Simulation summary

| Formula | System | Functional | Remark | Initial-state contribution to the O 1s binding energy shift from the average over O atoms in the defect-free film [eV] | Initial-state contribution to the O 1s binding energy shift, referenced to the same atom with no defect present [eV] |
|---|---|---|---|---|---|
| InGaZnO4 (amorphous, quench rate = 270 K/ps) | O atom (bonded to 2 In, 1 Ga and 1 Zn; 3.06 Å from the defect) at an O vacancy holding one H (charge -1; as H on metal; the missing O was bonded to 2 In and 2 Ga; nearest metals Ga at 2.1 Å, In at 2.4 Å, Ga at 2.4 Å, In at 2.8 Å and In at 3.2 Å) | r2SCAN | not checked against measurements; a learned potential made the glass; it may ionize in a larger cell; metals trap two of the electrons, and in HSE06 such forms are almost never as stable as charge +1; includes a lasting rearrangement of the glass; without the cell's charged background, about 0.2 eV higher per unit of positive charge; with the core hole its sign may differ | 0.51 | -0.07 |